Calculations on a (10-11)-oriented LiNbO3 surface (space group R3c) (LiNbO3-structured slab, 16.9 Å thick, cut with steps, 5.50 by 9.11 Å periodic cell, inter-axis angle 94°, on one of the two faces, the Li atom 0.80 Å below the topmost atom) with r2SCAN meta-GGA (remark: may depend on the slab's thickness; the slab may have begun to change phase, so it may depend on the thickness) yield a q_Bader of 0.90 e and a d_min(Li-O) of 1.898 Å.
With HSE06 hybrid DFT, we obtain for Re(In) in c-In2O3 (at the In site with 6 O neighbors (average distance 2.19 Å), spin moment 1 μB in the +3 charge state and 2 μB in the +2 charge state) (remark: such energies were too low in their lab check) a vertical excitation energy from the defect level to the CBM, initial charge state +2 of 2.01 eV.
With r2SCAN+rVV10, we obtain for the band of the bend of SiH bonded to three Si (4 modes per cell) beside the reacting site before the step SiH2Cl2(g) → SiHCl2* + H* (at two neighbouring top atoms (bare Si and bare Si)) on otherwise hydrogen-covered silicon (111) face (lateral cell size 1.2 nm²) a minimum harmonic wavenumber among the band's modes of 624 cm⁻¹ and a ν̃_harm of the band's highest-wavenumber component of 633 cm⁻¹.
Calculations on one F atom replacing one O atom in amorphous In-Ga-Zn oxide (In:Ga:Zn atomic ratio 10:1:1) (O site, first coordination shell in the undefected structure: 2 Ga (1.86, 1.87 Å) + 1 Zn (1.97 Å)) with HISS (remark: a learned potential made the glass; not checked against measurements; one site in one model; includes a lasting rearrangement of the glass) yield a Fermi level, counted upwards from the conduction band minimum, at which the ion takes two electrons and parts into a neutral O vacancy and a distant ion (charge +1) of 1.26 eV.